orthorhombic Cs2AgSb (Cmcm, #63), start: HSE06 by G0W0@HSE06 -> least direct gap by G0W0 from HSE06 2.29 eV, excess of the least direct gap over the band gap by G0W0 from HSE06 0.02 eV
monoclinic Na2SnSe3 (Cc, #9) by r2SCAN+rVV10 -> volume 27.0 Å³/atom
foordite tin niobate by r²SCAN -> share of Sn s in the valence edge 43 %
triclinic LiWSe2 (P-1, #2) by r²SCAN -> formation energy -0.75 eV/atom
monoclinic CaGeI4 (C2/m, #12) by r2SCAN+rVV10 -> density 4.53 g/cm³, energy above competing phases 7 meV/atom, cohesive energy 3.09 eV/atom
orthorhombic RbLiHgCl4 (Ama2, #40) by HSE06 -> calculated least direct gap 4.38 eV
Cu3Au-type VIr3 by PBE -> calculated band gap 0.00 eV
hexagonal ThFe3B2 (P6/mmm, #191) by r²SCAN -> calculated band gap 0.00 eV